SOGGA predicts that HfZnIn2 in C2/m has a near-Fermi-level density of states (DOS, window half-width ≈ 0.4 eV) of 0.317 states/eV per atom.